formula  case  method  remark  unrelaxed removal energy of neutral F (all atoms fixed) [eV]
Si(111) with singly terminated top-layer atoms (7.8 per nm² carrying F instead of Cl, any others keeping Cl)  recoil ejection of F from the surface, outward normal impulse on an outermost fluorine atom bound to 1 surface silicon atom, 1.15 nm² simulation cell at 0 K  PBEsol on r²SCAN geometries  the same calculation in r2SCAN missed its lab check on differences between elements' cohesive energies  6.10